| compound | space group | case | theory | remark | surface energy [J/m²] |
|---|---|---|---|---|---|
| BaRhO6I(11-20) slab | No. 149 | 5.2 Å thick film | DFT-PBEsol | - | 0.7 |
| BeZn3S2Se2(11-20) slab | No. 160 | 7.6 Å thick film | DFT-HSE06 | - | 0.4 |
| Zr3PtPd2Zn3 | P-62m | (10-10) surface, 18.5 Å film | PET-OMat-S (machine-learned potential) | - | 1.6 |
| SrZnBiH(11-20) slab | No. 156 | 11.2 Å thick film | DFT-r2SCAN | - | 0.6 |
| Ta4FeCo(100) slab | No. 97 | 6.0 Å thick film | vdW-DF2 | doubtful: it includes the strain energy of another functional's geometry | 2.4 |
| TiIrAl2 | I-4m2 | (100) surface, 11.7 Å film | DFT-HSE06 | doubtful: it includes the strain energy of another functional's geometry | 2.0 |
| Co2Pt(110) slab | No. 139 | 9.3 Å thick film | MEAM (force field) | - | 2.3 |
| MoAl(100) slab | No. 129 | 4.8 Å thick film | WC | doubtful: it includes the strain energy of another functional's geometry | 2.8 |
| MgCN2(11-20) slab | No. 166 | 9.8 Å thick film | DFT-r2SCAN | - | 0.8 |
| Sc6Sn2O(0001) slab | No. 164 | 15.3 Å thick film | DFT-r2SCAN | - | 1.3 |
| Mg5Rh4Pt(110) slab | No. 123 | 6.6 Å thick film | PET-MAD-S 1.6 (machine-learned potential) | - | 1.7 |
| perovskite SrIrO3 | Pnma | (100) surface, 11.2 Å film | MS-B86bl | doubtful: it includes the strain energy of another functional's geometry | 1.0 |